First-principles data

formula  symmetry  system  theory  remark  result
Ti2SbSe6  C2/m  -  r²SCAN+rVV10  -  vertical distance between the top and bottom atoms of a layer 3.12 angstrom; center-to-center distance between adjacent layers in the bulk 6.22 angstrom; shortest interlayer contact 3.51 angstrom
ZrTi2N  Cmmm  (010) surface, ending in Ti over ZrN  r²SCAN  -  vacuum work function 3.52 eV
theta-aluminum(III) oxide  -  N-vacancy pair (N_O–V_Al)  PBE0  N_O–v_Al(+2) can rearrange into a lower defect; N_O–v_Al can rearrange into a lower defect  (+3/+2) CTL above the VBM 1.95 eV; (+2/+1) CTL above the VBM 2.17 eV
InSb2S4F(20-1) surface  C2/m  outermost layer 2 S, subsurface Sb, from the bulk band edges  HSE  -  E_vac − E_CBM 4.16 eV
wadeite (K2ZrSi3O9)  -  N-for-O substitution, Wyck. 6h, x/a = 0.48, y/b = 0.39, z/c = 0.25  r²SCAN with HSE06 band edges  further charges may be stable  emission linewidth at room temperature for electron capture by the 0 charge state 0.85 eV
Sr2CoGe2O7  P-421m  (101) surface, ending in O (out of GeO) over Sr, O, O, Ge (out of GeO) and O  r²SCAN+U  -  vertical relaxation of surface oxygen (negative towards the centre of the slab) -0.03 angstrom
BeGeN2  Pna21  Ge-on-N antisite defect, Wyckoff position 4a at (0.09, 0.63, 0.39), chemical potentials set by the host's decomposition phases  r²SCAN with HSE06 band edges  further charges may be stable  energy of defect formation with the Fermi level at the gap centre 6.75 eV
orthorhombic calcium ferrate(IV)  -  -  r²SCAN+U  -  formation enthalpy -2.23 eV/atom
Mg2CdZnS4  I-42m  (101) surface, ending in half a plane of Mg over S, from the bulk band edges  HSE  -  E_vac − E_CBM 3.18 eV
InP  -  Sc migration by the vacancy mechanism, zinc-blende, on In's site, paired with a vacancy of In, charge -3  RPA+ on HSE06's orbitals  this method missed its lab check  3D migration barrier 1.63 eV
MnSc2SnO6  R3  (01-12) surface, ending in 2 O over Mn, from the bulk band edges  r²SCAN+U  -  ionization potential 5.29 eV
C12H8Cl2CoN4S2  P-1  (100) surface, ending in half a plane of H over CH (out of C2HS), Cl, half a plane of C, CS, H, C, N, HN, C, C, Co, C, C, HN, N, C, H, H, CS, Cl, 2 C, Cl, H, C, C2HS, 2 C, N, 2 H and CHN, from the bulk band edges  HSE  -  E_vac − E_CBM 2.97 eV